| crystal | space group | case | method | result |
|---|---|---|---|---|
| WTeO6 | P4mm, no. 99 | - | MACE-MPA-0 (machine-learned potential) | lowest Γ-point phonon frequency excluding acoustic modes (imaginary reported as negative) -87.11 1/cm |
| TiSi | Cmmm | +1% biaxial strain in the (010) plane, other dimensions held | DFT (PBE) | lowest Γ-point phonon frequency excluding acoustic modes (imaginary reported as negative) 112.3 1/cm |
| YLiOS | P3m1, no. 156 | - | DFT (PBE) | lowest Γ-point phonon frequency excluding acoustic modes (imaginary reported as negative) 122.6 1/cm; average high-frequency dielectric constant 4.448; orientationally averaged refractive index in the long-wavelength limit 2.109; optical birefringence (extraordinary minus ordinary) 0.320 |
| KScBiTaO6 | P4mm, no. 99 | - | PET-OMat-S (machine-learned potential) | lowest Γ-point phonon frequency excluding acoustic modes (imaginary reported as negative) -212.4 1/cm |
| GaAl2Sb2As | P3m1 | +2% biaxial strain in the (10-10) plane | DFT (PBE) | lowest Γ-point phonon frequency excluding acoustic modes (imaginary reported as negative) 45.51 1/cm |
| SrHF | F-43m, no. 216 | - | DFT-LDA | lowest Γ-point phonon frequency excluding acoustic modes (imaginary reported as negative) 235.9 1/cm; average high-frequency dielectric constant 2.887; orientationally averaged refractive index in the long-wavelength limit 1.699; optical birefringence (extraordinary minus ordinary) 0.000 |
| Lu2CaS4 | Fd-3m, no. 227 | - | MACE-MPA-0 (machine-learned potential) | lowest Γ-point phonon frequency excluding acoustic modes (imaginary reported as negative) 47.22 1/cm |
| VSi2 | I4/mmm | - | SevenNet-0 (machine-learned potential) | lowest Γ-point phonon frequency excluding acoustic modes (imaginary reported as negative) 187.8 1/cm |
| HfAg3C | Pm-3m | - | DFT (PBEsol) | lowest Γ-point phonon frequency excluding acoustic modes (imaginary reported as negative) 18.45 1/cm |
| RuIrO4 | Cmmm, no. 65 | - | MACE-MPA-0 (machine-learned potential) | lowest Γ-point phonon frequency excluding acoustic modes (imaginary reported as negative) 149.2 1/cm |
| ordered Sc0.6In0.4N | I4/mmm, no. 139 | -2% biaxial strain in the (001) plane | DFT (PBEsol) | lowest Γ-point phonon frequency excluding acoustic modes (imaginary reported as negative) 92.19 1/cm |
| 2H-CuInO2 | P63/mmc, no. 194 | +3.6% shear strain between [11-20] and [0001] | PET-OMAD-S (machine-learned potential) | lowest Γ-point phonon frequency excluding acoustic modes (imaginary reported as negative) 37.80 1/cm |